Computed values

O_i in amorphous InGaZnO4 generated with a cooling rate of 270 K/ps, charge -1, with O bonded to In at 2.14 Å, In at 2.19 Å / r2SCAN (remark: a learned potential made the glass; a lower form of another sort isn't counted) / Bader charge of that O: -0.79 e
α-cristobalite SiO2(101) with 4.9 single silanols per nm², etch step (*O)3SiBr + HF(g) + H2O(g) → (*O)2SiBrF + *OH + H2O(g) (HF breaking the Si-O back bond, with H2O as the proton's relay), 1.63 nm² cell / rev-vdW-DF2//r2SCAN+rVV10 (remark: r2SCAN+rVV10 missed its lab check on barriers) / activation barrier (from the adsorbed state): 1.43 eV / transition-state energy (relative to the separated reactants): 0.12 eV / reverse barrier (from an intermediate): 0.31 eV